Simulation summary

Calculations on a Ga atom (bonded to 5 O; 3.06 Å from the defect) at an O vacancy holding one H (charge +1; as H on metal; the missing O was bonded to 1 In and 2 Ga; nearest metals Ga at 2.0 Å, In at 2.1 Å, Ga at 3.0 Å, Ga at 3.1 Å and Ga at 3.6 Å) in amorphous In-Ga oxide (In:Ga = 1:5) with LAK on r2SCAN geometries (remark: such values missed their lab check; a learned potential made the glass) yield a ⁷¹Ga quadrupole coupling C_Q (eQV_zz/h) of -22.5 MHz.